First-principles data

SrMg6Ge2 in P4/mmm, no. 123, gallium-for-germanium substitution, 1 in 8; PBEsol+D3(BJ); density of states within about 0.4 eV of the Fermi energy 0.351 states/eV per atom
TiHf2NbO8 in Cmmm, (100) surface, 10.1 Å film; r2SCAN; density of states within about 0.2 eV of the Fermi energy 0.142 states/eV per atom; spin polarization near EF 99.06 %; maximum atom-resolved spin moment 0.721 μB